DFT results

| crystal | symmetry | method | result |
|---|---|---|---|
| RhTeS | P21/c | r²SCAN | quadrupole coupling size (S) 9.11 MHz; highest NQR line (S) 4.77 MHz |
| Be4KSbO7 | P63mc | r²SCAN | quadrupole coupling size (Sb) 3.61 MHz; highest NQR line (Sb) 1.08 MHz |
| TiHfB3 | Cmcm | r²SCAN | quadrupole coupling size (Ti) 14.1 MHz; highest NQR line (Ti) 2.88 MHz |
| C26H20CoN10S2 | C2/m | r2SCAN+rVV10 | quadrupole coupling size (S) 35.8 MHz; highest NQR line (S) 17.9 MHz |
| BeZnSi2N4 | I-4 | r²SCAN | quadrupole coupling size (Be) 0.246 MHz; highest NQR line (Be) 0.123 MHz; field gradient Vzz (N) 1.61 ×10²¹ V/m²; field gradient's asymmetry (N) 0.77; quadrupole coupling size (N) 0.796 MHz; highest NQR line (N) 0.750 MHz |
| VTa3Ca3N8 | R-3m | r²SCAN | quadrupole coupling size (Ta) 914 MHz; highest NQR line (Ta) 192 MHz; field gradient Vzz (V) -5.75 ×10²¹ V/m²; field gradient's asymmetry (V) 0.46; quadrupole coupling size (V) 7.23 MHz; highest NQR line (V) 1.52 MHz |
| BiMnVO5 | P-1 | r2SCAN+U | quadrupole coupling size (V) 1.84 MHz; highest NQR line (V) 0.383 MHz |
| Al2ScCa | P4/mmm | r²SCAN | quadrupole coupling size (Sc) 10.6 MHz; highest NQR line (Sc) 2.26 MHz; field gradient Vzz (Al) -0.04 ×10²¹ V/m²; field gradient's asymmetry (Al) 0.00; quadrupole coupling size (Al) 0.143 MHz; highest NQR line (Al) 0.043 MHz |